Computed values

Formula; Space group; System; Theory; Work function [eV]
Rh2BiSb; P-6m2; (11-20) surface; r²SCAN+rVV10; 4.7
Sb4Zr5(1 1 0) slab; I4/m; -; r²SCAN; 4.0